- InCr4Se8 (F-43m): r²SCAN chromium site moment 2.88 μ_B
- Ti2CoIr (P4/mmm): r²SCAN titanium site moment 0.06 μ_B, cobalt site moment 1.66 μ_B, iridium site moment 0.09 μ_B
- Ti3Zn2O (P4132): r²SCAN titanium site moment 0.32 μ_B
- ScCr2GeS6 (R3): r²SCAN germanium site moment -0.10 μ_B
- CuMn2(PO4)2 (P-1): r2SCAN+U copper site moment -0.66 μ_B, manganese site moment 4.19 μ_B
- MgCo4Zn8 (I4/mmm): r²SCAN cobalt site moment 1.51 μ_B
- CeCuF5 (C2/c): r²SCAN cerium site moment 0.71 μ_B, copper site moment 0.60 μ_B
- Rb4ScNp3S8 (R-3m): r2SCAN+rVV10 scandium site moment 0.06 μ_B, neptunium site moment 3.63 μ_B